Computed values

* zinc-blende ZnSe, interstitial Pd atom: HSE06 minimum Pd–Zn interatomic distance in charge state +1 2.62 Å